Calculated properties

Q: What does rSCAN give for orthorhombic Ru₃Co₄Ni in Amm2 (keeping the Fe₃Co₄Ni lattice)?
A: The net magnetization is 0.87 μB/atom.